DFT results

DFT-r2SCAN gives the (10-12) surface of SrCO<sub>3</sub> (space group P6<sub>3</sub>/mmc) a surface energy of 0.45 J/m².
r2SCAN+rVV10 gives the (12-32) surface of TlH<sub>3</sub>Br<sub>4</sub> (space group R-3c) a surface energy of 0.18 J/m².